{"compound": "orthorhombic ordered Hg₀.₅Zn₀.₅Te", "space_group": "C222", "system": "neutral Te-on-Zn antisite (Te_Zn) (site 2 of 2), 24-atom cell", "method": "HSE06", "calculated largest eigenvalue gap in the neighborhood of the Fermi level [eV]": 0.665, "calculated electronic gap between occupied and empty levels [eV]": 0.665}
{"compound": "triclinic ordered SnS₀.₅Se₁.₅", "space_group": "P1̄", "method": "rev-vdW-DF2", "ΔHf [eV/atom]": -0.37}
{"compound": "CuAl2-type AgIn₂", "method": "rev-vdW-DF2", "remark": "doubtful", "density of electronic states g(E) within roughly 0.4 eV on either side of the Fermi level [states/eV per atom]": 0.369}
{"compound": "monoclinic CaYAgS₃(100) slab", "space_group": "P2₁/m", "system": "14.6 Å film", "method": "PBEsol", "calculated Eg [eV]": 1.01}